DFT results

| Formula | Case | Method | Remark | Result |
|---|---|---|---|---|
| clean GaAs(001)-c(4×4)β | reaction Te(C2H5)2(g) → TeC2H5* + C2H5* (dissociative adsorption) at the two atoms of one dimer (bare As and bare As), the dimer is the middle one of its block, 1.28 nm² cell | r2SCAN+rVV10 | this method missed its lab check on barriers | activation energy from the adsorbed state 1.85 eV; TS energy vs. separated reactants 1.16 eV; barrier for the reverse reaction 1.35 eV; energetic span of the reaction path (largest rise from any state to a later one) 1.85 eV |
| β-Si3N4(0001) with 6.0 NH2 and 6.0 NH per nm² | etch step (*N)ZrF3 + HF(g) + H2O(g) → *NH + H2O(g) + ZrF4(g) (HF breaking the last Zr-N back bond, with H2O as the proton's relay; once the site has reacted with 2 HF; Zr in place of the reacting Si atom; the site also has a dative bond to *NH2), 1.50 nm² cell | HSE06-D3(BJ)//r2SCAN+rVV10 with a ωB97M-V cluster correction | r2SCAN+rVV10 missed its lab check on barriers; a higher saddle may lie on the way | activation energy from the adsorbed state 1.15 eV; E_TS (relative to separated reactants) -0.31 eV; reverse barrier from the adsorbed products 1.81 eV; max(E_later − E_earlier) over all pairs of states on the reaction pathway, desorption included 2.63 eV |
| H-terminated Ge(100)-(2×1) (one H per dimer atom) | etch step (*Ge)2(*GeH)Ge(OCH3) + HCl(g) → (*Ge)2GeCl(OCH3) + *GeH2 (HCl breaking the Ge-Ge dimer bond), 1.28 nm² slab model | rev-vdW-DF2//r2SCAN+rVV10 | r2SCAN+rVV10 missed its lab check on barriers; a proton is already shared or passed in the adsorbed state | activation energy from the adsorbed state 1.41 eV |
| α-cristobalite SiO2(101) with 4.9 single silanols per nm² | reaction La-O-H* + SiH(NMe2)3 → La-O-SiH(NMe2)2* + HNMe2 (next cycle's ligand exchange; following O-H* + LaCp3 → O-La(C5H5)2* + CpH and then O-La(C5H5)2* + H2O → O-La(C5H5)(OH)* + CpH and then O-La(C5H5)(OH)* + H2O → O-La(OH)2* + CpH; the grafted La is bonded to two O and two OH of the surface), 1.63 nm² cell | rev-vdW-DF2//r2SCAN+rVV10 | r2SCAN+rVV10 missed its lab check on barriers; a higher saddle may lie on the way; the reference surface relaxed to a lower form; the starting fragment isn't quite the equation's | activation energy from the adsorbed state 0.51 eV; energy of the transition state with respect to the infinitely separated reactants -0.83 eV |